First-principles data

Br1 Tl1, ultrathin sheet by HSE06@PBE → electron affinity 2.3 eV
S1 Se1 Zr1, ultrathin sheet by DFT (PBE) (remark: doubtful) → electron affinity 5.1 eV
ordered Hg0.5Zn0.5Br2, ultrathin sheet by DFT-LDA → electron affinity 4.8 eV
Ge1 Sb2 Se4, ultrathin sheet by vdW-DF-cx (remark: doubtful) → electron affinity 4.7 eV
Na1 Sb1 Se1 Te1, ultrathin sheet by r2SCAN+D3(BJ) → electron affinity 4.3 eV
ordered GaSe0.5S0.5, ultrathin sheet by PBE+D3 (remark: doubtful) → electron affinity 4.0 eV
ordered MoS0.5Se1.5, ultrathin sheet, uniaxial strain of +3% parallel to the shortest primitive vector, no Poisson relaxation by LAK (remark: doubtful) → electron affinity 3.9 eV
Pt1 Se4 Sn1, ultrathin sheet, both in-plane lattice constants changed by -1.2% by rev-vdW-DF2 → electron affinity 4.8 eV
Se3 Y2, ultrathin sheet, constrained to the Bi2Se3 lattice by DFT (PBEsol) → electron affinity 4.7 eV
SnBiGaSe4, sheet, on the lattice of SnBiSbSe4 by HSE03 (remark: doubtful) → electron affinity 5.3 eV
ordered Sn0.75Ge0.25S0.25Se0.5Te0.25, ultrathin sheet, constrained to the Pb3GeSSe2Te lattice by DFT (PBE) (remark: doubtful) → electron affinity 3.6 eV
ordered W0.5Mo0.5Te2, ultrathin sheet by DFT (PBEsol) → electron affinity 3.7 eV